First-principles data

At the MACE-MPA-0 (machine-learned potential) level, the (101) surface plane of bismuth oxytelluride (I4/mmm) (11.4 Å film) shows a surface energy of 0.41 J/m².
According to PBEsol, the (100) surface plane of rhodium ditelluride (Pnnm) (13.5 Å film) has a work function of 4.73 eV.
According to HSE06@PBE, a neutral selenium self-interstitial in NaSbSeTe (Pmn2₁) (32-atom cell) (remark: doubtful: the k-points may have missed a band edge, or a crossing of bands) has a calculated widest gap near the Fermi level of 0.303 eV and a calculated gap between filled and empty levels of 0.303 eV.
At the PBE+D3(BJ) level, the (100) surface of B2Te5 (I4/m) (8.0 Å film) shows an electron affinity of 3.99 eV.
At the PBEsol level, a thin film exposing the (010) face of ordered PtGe₀.₅Si₀.₅ (about 12 Å thick (on the ordered crystal's own axes), with Sn for the outermost Ge) shows a work function of 4.52 eV.
Measurements on bulk GeSe2 (amorphous) find an optical gap of 2.2 eV (optical absorption). At the HSE06@PBE level, the (100) surface plane of germanium diselenide (Fdd2) (9.8 Å film) shows a calculated band gap of 1.93 eV.
According to r2SCAN, ordered Si₀.₆₂₅Ge₀.₃₇₅ (Cm) has a volume of 21.9 Å³ per atom.
According to rev-vdW-DF2, WNbS₂Se₂ (P3m1) has a lattice constant a of 3.309 Å and a lattice constant c of 12.57 Å.
Experimentally, the (110) surface of GaAs (F-43m) has an electron affinity of 4.07 eV (single crystal, (110) face, photoelectric threshold minus gap). At the HSE06@PBE level, the (110) surface plane of gallium arsenide (10.2 Å film) shows an electron affinity of 3.88 eV.
At the PBEsol level, the (112̄0) surface plane of aluminum nitride (9.3 Å film) shows a mean distance to the nearest neighbour of 1.850 Å, a distance between the film's outermost nuclei of 7.803 Å and a shortest distance between two atoms of 1.797 Å.
In experiments on bulk ZnO (wurtzite, P63mc), the band gap is 3.2 eV. According to HSE06@PBE, the (101̄0) surface plane of zinc oxide (11.4 Å film) has a calculated band gap of 2.50 eV.
At the PBE level, the (001) surface plane of palladium ditelluride (Pa3̄) (6.8 Å film) shows an ionization potential of 4.87 eV.
At the PBEsol level, the (11-20) surface of Mg3ZnS4 (P-6m2) (8.4 Å film) shows a calculated band gap of 2.21 eV.
According to optB86b-vdW, Hf2Zr3TiN6 (P3m1) has a density of states within about 0.4 eV of the Fermi level of 0.337 states/eV per atom.
At the PBE level, a thin film exposing the (100) face of CuAu₂Pt₃ (about 9 Å thick (on the ordered crystal's own axes), with In for the outermost Au) (remark: doubtful) shows a density of states within about 0.2 eV of the Fermi level of 0.569 states/eV per atom.
At the LDA level, ScSbSeTe2 (R3m) shows a density of states within about 0.4 eV of the Fermi level of 0.068 states/eV per atom.